First-principles data

r2SCAN+U gives chromium(III) metaphosphate (CrP3O9) [No. 188] an electron DOS mass m_de of 20 m0, a N_c at room temperature of 2.3e+21 cm^-3, a CB1–CB2 separation within the CBM spin channel of 0.00 eV, a m_h of 16 m0, a hole density-of-states effective mass of 20 m0 and an effective density of states for holes at room temperature of 2.3e+21 cm^-3.
r2SCAN+rVV10 predicts that Na2Rb3I3Cl2 [No. 139] has an electron DOS mass m_de of 0.37 m0, a N_c at room temperature of 5.6e+18 cm^-3, an energy offset of the second conduction band from the first of 0.69 eV, a m_h of 2.8 m0, a hole density-of-states effective mass of 5.6 m0 and an effective density of states for holes at room temperature of 3.3e+20 cm^-3.
r2SCAN+U+rVV10 predicts that CsMnPuCl6 (cesium manganese plutonium chloride) [No. 149] has an electron DOS mass m_de of 10 m0, a N_c at room temperature of 8.4e+20 cm^-3, a CB1–CB2 separation within the CBM spin channel of 0.00 eV, a spin splitting between the conduction band edges of 1.69 eV, a hole density-of-states effective mass of 23 m0 and an effective density of states for holes at room temperature of 2.7e+21 cm^-3.
r2SCAN+U+rVV10 gives Rb2TiCl4 [I4/mmm] an electron DOS mass m_de of 3.5 m0, a N_c at room temperature of 1.6e+20 cm^-3, a CB1–CB2 separation within the CBM spin channel of 0.68 eV, a m_h of 5.3 m0, a hole density-of-states effective mass of 6.6 m0 and an effective density of states for holes at room temperature of 4.2e+20 cm^-3.
r2SCAN+rVV10 predicts that AlKSiS4 [No. 82] has an electron DOS mass m_de of 7.6 m0, a N_c at room temperature of 5.2e+20 cm^-3, an energy offset of the second conduction band from the first of 0.38 eV, a m_h of 3.1 m0, a hole density-of-states effective mass of 8.2 m0 and an effective density of states for holes at room temperature of 5.9e+20 cm^-3.
DFT-r2SCAN predicts that EuBa2O3Br [No. 129] has an electron DOS mass m_de of 3.6 m0, a N_c at room temperature of 1.7e+20 cm^-3, a CB1–CB2 separation within the CBM spin channel of 0.03 eV, a spin splitting between the conduction band edges of 2.39 eV, a m_h of 3.5 m0 and a hole density-of-states effective mass of 2.9 m0.
r2SCAN+rVV10 predicts that C13H10BrN3O2 [P-1] has an electron DOS mass m_de of 7.3 m0, a N_c at room temperature of 5e+20 cm^-3, an energy offset of the second conduction band from the first of 0.02 eV, a m_h of 8.2 m0, a hole density-of-states effective mass of 7.7 m0 and an effective density of states for holes at room temperature of 5.3e+20 cm^-3.
DFT-r2SCAN predicts that Tl2PdF4 [I4/mmm] has an electron DOS mass m_de of 3.6 m0, a N_c at room temperature of 1.7e+20 cm^-3, a CB1–CB2 separation within the CBM spin channel of 0.31 eV, a m_h of 3.1 m0, a hole density-of-states effective mass of 6.6 m0 and an effective density of states for holes at room temperature of 4.3e+20 cm^-3.